tetragonal IrNiCu (space group I4mm), pressure: 10 GPa
functional: HSE06
calculated energy band gap: 0.00 eV

Ga3PAsSb (space group Cm)
functional: GW (G0W0 from HSE06)
calculated energy band gap: 1.53 eV

L12 Pt3Ga (space group Pm-3m)
functional: LDA
calculated energy band gap: 0.00 eV

orthorhombic Ti2NbMoN2 (space group Imm2)
functional: LDA
calculated energy band gap: 0.00 eV